Calculated properties

- Br3Cl4Nb3Se (P3m1, trigonal): r2SCAN+rVV10 repeat distance per layer in the bulk 6.28 Å, minimum interlayer atom–atom distance 3.48 Å
- SmCoSi2 (Cmcm), (110) surface, ending in Sm over Si: DFT (r2SCAN) displacement of surface samarium atoms away from the middle of the slab -0.19 Å
- cuspidine-type Ga2O9Pr4, Mg_Pr defect, 4e site (0.17, 0.62, 0.57): hybrid DFT (HSE06) (remark: 4f levels left out) ε(+2/+1) − Ev 1.20 eV, Ec − ε(+2/+1) 3.95 eV, ε(+1/-1) − Ev 1.52 eV, Ec − ε(+1/-1) 3.63 eV
- TiVO4 (P21/c), (10-1) surface, ending in 2 O over TiV: r2SCAN+U calculated surface bandgap Eg 0.12 eV
- Hg0.933Ti0.067Se (F-43m), random alloy: r2SCAN+rVV10 mean nearest-neighbor Hg–Se bond distance 2.67 Å, mean nearest-neighbor Ti–Se bond distance 2.52 Å
- CoPd (Cmcm, orthorhombic), (0 1 0) slab, Pd termination above Co: DFT (r2SCAN) workfunction 4.54 eV
- Ge2Ni3 (Pmma, orthorhombic), (1 0 0) slab, NiGe2 termination above 2 Ni and, on the other side, 2 Ni termination above NiGe2: DFT (r2SCAN) γ_avg 1.83 J/m2, average of the principal surface stresses (mean of both faces, tension positive) 1.4 N/m
- YbI2 (ytterbium diiodide) (P-3m1, trigonal): hybrid DFT (HSE06) calculated 1L band gap 3.17 eV
- HfO2 (Pca21), Hf vacancy: hybrid DFT (HSE06) (remark: v_Hf(0) can rearrange into a lower defect; the host may rearrange around v_Hf(0); the host may rearrange around v_Hf(-1); v_Hf can rearrange into a lower defect) ε(0/-1) − Ev 1.60 eV, Ec − ε(0/-1) 4.48 eV
- karrooite (MgTi2O5) (Cmcm), (001) surface, ending in half a plane of MgO over O: DFT (r2SCAN) displacement of surface magnesium atoms away from the middle of the slab -0.21 Å, displacement of surface oxygen atoms away from the middle of the slab -0.11 Å
- N6OP4 (Pnnm, orthorhombic), V_N defect, Wyckoff position 8h (0.18, 0.88, 0.3): r2SCAN with HSE06 band edges (remark: further charges may be stable) ε(0/-1) − Ev 2.92 eV, Ec − ε(0/-1) 3.10 eV, ε(-1/-2) − Ev 5.20 eV, Ec − ε(-1/-2) 0.81 eV, ε(-2/-3) − Ev 5.35 eV, Ec − ε(-2/-3) 0.67 eV
- 57R-SiC (R3m), (01-12) surface, ending in SiC (out of Si4C4) over half a plane of Si4C4, Si3C3 (out of Si4C4), Si2C2 (out of Si3C3) and Si4C4, from the bulk band edges: DFT (r2SCAN) electron affinity 3.60 eV; vs experimental value: SiC (4H, P63mc): electron affinity 3.2 eV